{"compound": "InGaZnO4", "space_group": "P2/m", "system": "Hf on In's site next to a vacancy of In, Ga and Zn ordered in rows, charge -2, on the In site with 6 O at 2.15 to 2.21 Å and the In site with 6 O at 2.17 to 2.23 Å, atom: O with 1 Zn at 1.92 Å, 1 Hf at 1.97 Å and 1 In at 2.13 Å, 2.0 Å from the defect", "method": "HSE06 ΔSCF on r²SCAN geometries", "remark": "such values missed their lab check", "O 1s core-level shift relative to the same site in the perfect crystal [eV]": -0.98, "O 1s binding energy minus its site-averaged value in the defect-free lattice [eV]": -1.22}